First-principles data

| crystal | space group | system | theory | result |
|---|---|---|---|---|
| aluminum gallium vanadium selenide (AlGaV₂Se₈) | C2 | -1.5% (001) biaxial strain | PBE0+D3(BJ)-ATM | theoretical energy gap 1.56 eV |
| zinc gallium oxide (Zn₂Ga₂O₅) | P6₃/mmc | - | PBE | crystal density 5.657 g cm⁻³; nearest-neighbor distance averaged over all atoms 1.976 angstrom; lattice constant a 3.229 angstrom; c 22.77 angstrom; mean first-shell distance at the Ga site 2.023 angstrom |